At the WC level, the (100) facet of tetragonal Ni3Ge in I4/mmm (3.6 Å thick layer) (remark: doubtful) shows a density of states within about 0.2 eV of the Fermi level of 1.179 states/eV per atom.

At the HISS level, the (110) facet of tetragonal Ta8Co in I4/mmm (6.8 Å thick layer) shows a density of states within about 0.2 eV of the Fermi level of 0.828 states/eV per atom.